Formula, Case, Functional, Remark, Bader charge of Ta (ground state) [e]
hydroxylated alpha-phase Al2O3 (0001) with 15.3 × 10¹⁴ bridging OH groups per cm², "Ta atom (bonded to 5 F, and to O of the surface) of intact adsorbed TaF5, adsorbate coverage of 0.73 per nm²", r²SCAN on r²SCAN+rVV10 geometries, a bond of the surface opens, 3.15